magnesium arsenide (Mg3As2) (No. 137), neutral arsenic vacancy (VAs) (site 1 of 3), 40-atom host supercell
functional: HSE06
calculated width of the largest electronic gap close to EF: 0.538 eV
calculated energy separation between the highest filled and lowest empty states: 0.200 eV
total spin magnetic moment of the cell: 1 μ_B
maximum site-projected spin moment: 0.032 μ_B
expt.: undoped Mg3As2 (cubic, Ia-3): band gap = 2.6 eV

α-tin monosulfide, two-dimensional (2D) nanosheet, layer count 3
functional: r²SCAN
conduction band minimum below the vacuum level: 3.33 eV
expt.: SnS (Pnma): electron affinity = 3.65 eV (single crystal, 300 K, XPS and IPES)

NaLiTaNbS6 (No. 146)
functional: LDA
remark: doubtful: it includes the strain energy of another functional's geometry
E_f: -1.12 eV atom⁻¹

Ca3GaAl2Sb (No. 44), (100)-oriented surface, film thickness 8.6 Å
functional: PBE
average DOS within approximately ±0.2 eV of the Fermi level: 0.412 states/eV per atom

CsCl-type ruthenium aluminide, (110)-oriented surface, film thickness 8.5 Å
functional: PBEsol
remark: doubtful: it includes the strain energy of another functional's geometry
surface formation energy: 2.50 J m⁻²

CaF2-type cobalt disilicide, (111)-oriented surface, film thickness 18.6 Å
functional: vdW-DF
average DOS within approximately ±0.2 eV of the Fermi level: 0.487 states/eV per atom

barium tungstate (BaWO4) (No. 141), (110)-oriented surface, film thickness 8.5 Å
functional: PBEsol
conduction band minimum below the vacuum level: 2.90 eV

cubic perovskite potassium manganese fluoride (No. 221), aluminum dopant on a manganese site (AlMn), 1/8 substitution
functional: PBEsol
remark: doubtful: the moment doesn't fit the electron count, so bands are partly filled on this k-mesh
total spin magnetic moment of the cell: 4.52 μ_B
maximum site-projected spin moment: 4.469 μ_B